DFT results

SevenNet-0 (machine-learned potential) run on PdAu (space group R-3m) finished: volume = 16.8 Å³ per atom
SevenNet-l3i5 (machine-learned potential) run on Cd3Hg2Te5 (space group Cm), Zn_Cd defect (site 3 of 3), 1 in 9 finished: substitution energy = 0.06 eV
PBEsol run on Si6Ge3CSn2 (space group P1) finished: bulk modulus = 82 GPa
PBE+D3 run on demicheleite-(Br) (BiSBr) finished: calculated band gap = 1.90 eV [experiment: optical gap 1.96 eV (optical absorption)]